Calculated properties

Compound	Space group	Case	Method	Remark	Result
rhombohedral Sn26Pd27Ti25	R3	neutral vacancy on the Ti sublattice	DFT-r2SCAN	-	ΔM_tot per vacancy 0.51 μB
monoclinic Co16SbO24Te7F16	Pm	-	r2SCAN+U	-	total magnetic moment per atom 0.02 μ_B/atom
monoclinic SrAl4O7 (strontium dialuminate)	C2/c	(100) surface plane	DFT-r2SCAN	-	r2SCAN molecular adsorption energy of H2 -0.10 eV
AuGe7V16O48	P1	-	r2SCAN+U	the magnetic order is undecided	maximum local magnetic moment 0.83 μB
monoclinic TaZn2AgNa2O6	C2/m	-	DFT-HSE06	-	calculated band-gap energy 2.80 eV
Ta7WSi16	P3121	(10-11) surface	DFT-PBEsol	-	surface energy 2.22 J m⁻²
cubic Os3Ge3As4(211) surface	Im-3m	-	r2SCAN+rVV10	-	surface energy 1.01 J m⁻²
orthorhombic Sn2Zr(311) surface	Fddd	-	PET-MAD, on structures that it relaxed and DFT didn't	on (311), nearest to Zr	Ea(H2(g) dissociative adsorption, MLIP//MLIP) 0.05 eV; ΔE‡(H2* dissociation, MLIP//MLIP) 0.46 eV; H2 dissociation TS energy from a machine-learning potential on structures it optimized 0.05 eV
tetragonal ZnCu4Y4Ca(211) surface	P4/m	-	DFT-r2SCAN	-	surface energy 1.10 J m⁻²
triclinic Al14Ga8Mg3Sr8Li7N31	P1	-	DFT-r2SCAN	-	volume 12.1 Å^3/atom
marcasite-type ruthenium diantimonide(101) surface	-	-	DFT-r2SCAN	-	r2SCAN molecular adsorption energy of H2 -0.73 eV
Si31C33	P-43m	-	DFT-HSE06	-	calculated band-gap energy 2.22 eV